DFT results

Compound, Symmetry, System, Theory, Remark, Maximum zone-center phonon frequency (no LO-TO splitting) [cm-1]
SeO2, P42/mbc, "-3% biaxial strain in the (001) plane, other dimensions held", MACE-MPA-0+D3(BJ) (machine-learned potential), without LO-TO splitting, 858